Simulation summary

CaMg<sub>5</sub>Pd<sub>2</sub> (space group Immm, no. 71)
functional: r²SCAN
4d orbital population per Pd atom (occupied states): 9.7
palladium 4d band centre (filled states only, Fermi level at zero): -3.25 eV

BiSnMoO6 (space group P42nm)
functional: r²SCAN+U
6s orbital population per Bi atom (occupied states): 1.7
occupied Bi 6s band centre relative to the VBM: -8.65 eV
6p orbital population per Bi atom (occupied states): 1.2
occupied Bi 6p band centre relative to the VBM: -5.06 eV
5s orbital population per Sn atom (occupied states): 0.7
occupied Sn 5s band centre relative to the VBM: -7.94 eV

HfK₂SnTe₄ (space group P2/m)
functional: r²SCAN+rVV10
3p orbital population per K atom (occupied states): 6.0
occupied K 3p band centre relative to the VBM: -14.97 eV
5d orbital population per Hf atom (occupied states): 2.7
5s orbital population per Sn atom (occupied states): 1.9
occupied Sn 5s band centre relative to the VBM: -6.05 eV
5p orbital population per Sn atom (occupied states): 1.9

La<sub>5</sub>CoIrAu<sub>2</sub> (space group Cmc2<sub>1</sub>, no. 36)
functional: r²SCAN
5d orbital population per Ir atom (occupied states): 7.9
iridium 5d band centre (filled states only, Fermi level at zero): -2.82 eV
5d orbital population per Au atom (occupied states): 9.6
gold 5d band centre (filled states only, Fermi level at zero): -4.96 eV